{"formula": "solute Zn atom at the [001] symmetric tilt CSL boundary Σ17(410) in fcc Cu", "case": "one segregated atom for every 0.79 nm² of boundary", "xc": "DFT (r2SCAN)", "remark": "not checked against measurements", "free-surface segregation energy, ΔE_seg^FS, relative to substitutional solute in bulk Cu, for the lowest-energy site on either fracture surface (negative = segregation favored) [eV]": -0.33}
{"formula": "interfacial Co in the Cu(111)/N-TiN(111) coincidence interface (N-terminated TiN)", "case": "1 solute per 0.66 nm², 4:3 surface unit cell match, twist angle 30°, TiN strain -2.4% and -2.4%", "xc": "DFT (r2SCAN)", "remark": "not checked against measurements; an idealized interface, with no sites tried inside the TiN", "E_seg,FS (solute, bulk Cu substitutional site to TiN fracture surface, negative if bound) [eV]": -1.18}